We ran GGA-PBEsol on Ag1 Au1 K4 P2 (C2/m, No. 12) (C2/m order with 33% unlike pairs) and found that its relative energy taking the C2/m atomic ordering with 100% unlike-species pairs as zero is 1.331 meV/atom.